First-principles data

## hydroxylated β-Ga2O3(010), with 5.8 terminal OH and 5.8 bridging OH per nm², surface Ga atom (bonded to 5 O; 1.6 Å below the adsorbate-free surface's top heavy atom) beside the adsorbed product of the step O-H* + Si2Cl6 → O-Si(SiCl3)Cl2* + HCl (SiCl3 = trichlorosilyl), coverage 0.73 per nm²
HSE06 ΔSCF on r2SCAN+rVV10 geometries results
remark: its lab check passed, but had no case like this; its calibration, in a metal, may not carry over; the product may have lower forms
binding energy Eb of the gallium 2p3/2 level with respect to the vacuum level of the surface without adsorbates (calibrated to one measured line): 1122.99 eV

## ordered Ga0.875Al0.125As (F-43m), zirconium dopant on a gallium site (ZrGa), an ordered alloy, on the 24g site with 4 As neighbours at a mean 2.46 Å
DD-RSH-CAM results
minimum Zr–As interatomic distance in charge state +1: 2.58 Å
off-center distance of the Zr dopant, charge state +1: 0.12 Å

## amorphous In-Ga-Zn oxide (In:Ga:Zn = 1:1:2), H atom (neighbours Zn at 1.80 Å (which has 3 O), In at 1.87 Å (5 O), In at 2.38 Å (4 O); nearest O at 2.63 and 2.75 Å) at an O vacancy holding one H (charge 0; as H on metal; the missing O was bonded to 3 In and 1 Zn; nearest metals Zn at 1.9 Å, In at 2.0 Å, In at 2.3 Å, In at 2.6 Å and Zn at 3.7 Å)
r²SCAN results
remark: not checked against measurements; a learned potential made the glass; it may ionize in a larger cell; this form is never the stable one in HSE06
A_iso(¹H): 74.6 MHz
¹H hyperfine coupling tensor principal component (smallest in magnitude): 67.8 MHz
principal value of A(¹H) with the second-largest magnitude: 68.7 MHz
A_max(¹H) (hyperfine principal value of largest magnitude): 87.4 MHz

## [Hf(C7H4O3)(OH)4]²⁻ dissolved in water, octahedral, singlet, ligand bound by 1 carboxyl O and 1 phenolic O; ligand, in any protonation state: salicylate
B3LYP-D4/C-PCM with no outer waters results
Hf–phenolic O bond length: 2.127 Å
bond distance between the hafnium centre and the carboxyl O donor atom: 2.188 Å
length of the shortest Hf–OH bond: 2.064 Å
longest Hf–OH bond: 2.100 Å